Calculated properties

compound  system  theory  remark  defect-induced band shift relative to the Fermi level in cation plane 7 [eV]  defect-induced band shift relative to the Fermi level in cation plane 8 [eV]
ferroelectric Pca2_1 Hf<sub>0.5</sub>Zr<sub>0.5</sub>O<sub>2</sub>(001) film sandwiched between Cr(110) electrodes under short-circuit conditions  8 cation planes thick, ordered alloy, bcc Cr strained to fit the film, abrupt single-domain model, polarization counted from cubic fluorite, polarized from bottom to top, with one O moved from the film's outermost layer into the electrode at the bottom interface, one per 79 Å², neutral cell, planes counted from the interface that the polarization points away from  r2SCAN+rVV10  not checked against measurements; the electrode is strained by up to 5.4%  -0.03  0.00